Simulation summary

Task: estimate the r2SCAN with HSE06 band edges result for Si on O's site in rhombohedral YOF (R-3m) (in the growth that favours it most, with chemical potentials relative to the elements of -0.2 eV for Si and -5.53 eV for O) (remark: not checked against measurements).
Answer: E_f(q = +2, E_F = E_VBM) -2.21 eV

Q: What does PW6B95-D3(BJ)//ωB97X-D3(BJ) give for the gas-phase oxidative addition Rh(C2H4)2(acac) + HF -> RhH(C2H4)2(acac)F (acac = acetylacetonate) (acac: acetylacetonate) (remark: the same calculation in ωB97M-V missed its lab check on transition metals' reaction enthalpies)?
A: The enthalpy change from reactants to products at 298 K is 68.3 kJ mol⁻¹.

Q: What does HSE06 hybrid DFT give for a single O vacancy near where Al2O3 meets the In-terminated (001) face of InAs (0.4 Å into the amorphous Al2O3 from interface 1, the upper cation-terminated (001) face of InAs against Al2O3) (remark: one site in one model; one charge is only metastable; includes a wider rearrangement of the stack; a lower structure may be missing; this method missed its lab check)?
A: The +2/+1 trap level above the InAs valence band edge is 0.74 eV and the +2/0 trap level above the InAs valence band edge is 0.67 eV.

Task: estimate the HSE06 ΔSCF result for an O atom (bonded to 2 Hf at 2.12 to 2.20 Å and 2 Zr at 2.15 to 2.21 Å; 2.4 Å from the defect's centre; 5.2 Å into the orthorhombic Hf0.5Zr0.5O2 from the interface) at an O vacancy (charge -2; 5.9 Å into the orthorhombic Hf0.5Zr0.5O2 from the interface) in a stack of (100)-oriented orthorhombic Hf0.5Zr0.5O2 on amorphous SiO2 (remark: atoms' shifts narrowly missed their lab check; one small model of the interface; the alloy is an ordered stand-in).
Answer: O 1s XPS shift relative to the mean line of pristine orthorhombic Hf0.5Zr0.5O2 -0.05 eV

Task: estimate the LC-ωPBE-D3(BJ)/SMD//B3LYP-D4 result for Si-O bond breaking by H3PO4(aq) plus H3O⁺(aq) in SiO2 modeled as a SiF3-OSi(OH)3 cluster (associative mechanism, 3 additional explicit waters, preformed etchant complex at 1 mol/L) (remark: this method missed its lab check; in ωB97M-V/SMD it lies below a neighboring minimum, so is no barrier from that side).
Answer: Gibbs free energy difference ΔG at 25 °C of transition state 1 (Si-O formation accompanied by H transfer) with respect to the sum of the isolated reactants 30.9 kJ mol⁻¹

Task: estimate the HSE06 hybrid DFT result for a vacancy of O in rutile TiO2 (P42/mnm) (net spin 1 μB at charge +1 and 2 μB at charge 0) (remark: depends on the cell's size).
Answer: ε(1+/0) − E_v 3.18 eV and E_c − ε(1+/0) 0.24 eV

Task: estimate the r2SCAN meta-GGA result for a normal Si–N bond at the polar-face nitrided SiO2/4H-SiC interfaces (1.6 Å into the amorphous SiO2 from interface 1, the Si face, (0001), of 4H-SiC against nitrided SiO2, total charge 0, reaction: Si-N + H2O → Si-OH + H-N) (remark: one path at one site in one model; may include a change elsewhere in the stack; not checked against measurements).
Answer: forward barrier height 1.33 eV, reverse barrier 0.97 eV and energy of reaction (final minus initial state) 0.37 eV

Q: What does HISS + one-dimensional multiphonon theory with HSE06 coupling give for an interstitial Ta atom (Ta_i) in wurtzite gallium nitride (total magnetization (μB): 1 for q = +4, 0 for q = +3, metastable minimum for q = +3) (remark: the same atoms are lower as another defect; an unsure charge correction; the repulsion is overstated; such values missed their lab check badly, and real capture can be far faster)?
A: The hole capture cross section by direct multiphonon emission at room temperature for the defect in charge state +3 is 1.7e-20 cm².

Task: estimate the one-shot HSE06 on r2SCAN+rVV10 orbitals and geometries result for a free-standing (-111) film of 6 cation layers cut from monoclinic (P21/c) HfO2 (with 2 H2O taken up on each face, doped with 1 Ti for Hf per 44 Å² cell, dopants in the second cation layer) (remark: not checked against measurements; sensitive to the arrangement of H; the k-mesh can miss a band edge).
Answer: IE (dopant-side face) 7.37 eV, E_vac − E_VBM at the far surface 7.16 eV, χ (dopant-side surface) 2.28 eV, EA (far face) 2.07 eV and theoretical E_gap (counting any surface states) 5.09 eV

Task: estimate the optB88-vdW//rev-vdW-DF2 result for SiH3CH3 adsorbed on Si-terminated C54-TiSi2(111) precovered with 15.4 F per nm² (1.36 nm² cell) (remark: the same calculation in rev-vdW-DF2 missed its lab check on clean surfaces; the surface itself rearranges; the layer rearranges into a lower form than its reference; the layer has a lower arrangement that the search missed; may include a further rebuilding of the surface; it binds differently on the clean surface).
Answer: adsorption energy penalty vs. the clean surface (positive = weaker binding) 0.05 eV

Q: What does ωB97M-V/C-PCM//B3LYP-D4 with no outer waters give for the reaction [Sc(C2O4)(H2O)5]⁺ + C2O4²⁻ ⇌ [Sc(C2O4)2(H2O)3]⁻ + 2 H2O in aqueous solution (ligand, in any protonation state: oxalate) (remark: the same calculation in ωB97M-V/SMD missed its lab check)?
A: The log10 of the complex formation constant at 25 °C is 24.1.

Task: estimate the DFT (PBEsol) result for the band of the less bonded N-H stretch of hydrogen-bonded NH2 bonded to Al (one mode per cell) at the reacting site after the step N-H* + HfCl4 → N-HfCl3* + HCl on NH2/H-terminated AlN(10-10) (one NH2 on each surface Al, one H on each surface N) (supercell cross-section 0.9 nm²) (remark: the product may have lower forms).
Answer: band position (harmonic approximation) 3479 cm^-1

Task: estimate the one-shot HSE06 on r2SCAN+rVV10 orbitals and geometries result for a free-standing (001) film of 6 cation layers cut from monoclinic (P21/c) Hf0.5Zr0.5O2 (Hf and Zr in alternate planes, 2×1 cell, bare, doped with 1 N for O and 1 F for O per 53 Å² cell, dopants in the outermost cation layer at the face with the lower vacuum level before doping) (remark: not checked against measurements).
Answer: solution energy of N taking up HF and NH3 and giving off H2O 0.769 eV per N

Q: What does r2SCAN with HSE06 band edges give for P-site As (As_P) in ordered Ga0.25Al0.75P (P-43m) (ordered alloy)?
A: The only thermodynamically stable charge state is 0.00 e.

Task: estimate the r2SCAN meta-GGA result for Nb-site Be (Be_Nb) in zeta-niobium pentoxide (remark: this charge state isn't settled).
Answer: d_NN(Be–O) at q = 0 1.59 angstrom, beryllium displacement from the lattice site in the 0 charge state 0.90 angstrom, d_NN(Be–O) at q = -3 1.53 angstrom and beryllium displacement from the lattice site in the -3 charge state 0.91 angstrom

Task: estimate the harmonic transition-state theory on r2SCAN+rVV10//rev-vdW-DF2 result for the reaction CH3OH* → CH2OH* + H* on Ru(0001) precovered with 2.9 TMM per nm² (1.02 nm² cell, tmm: trimethylenemethane) (remark: the same calculation in rev-vdW-DF2 missed its lab check on clean surfaces' barriers).
Answer: decadic logarithm of the forward rate coefficient in s⁻¹ at 200 °C 5.5, decadic logarithm of the forward rate coefficient in s⁻¹ at 300 °C 6.3, decadic logarithm of the forward rate coefficient in s⁻¹ at 400 °C 6.9, log10(k_rev/s⁻¹) at 300 °C, per site at unit coverages 7.7 and log10 of the reactive sticking coefficient at 300 °C, neglecting site blocking by the layer -6.1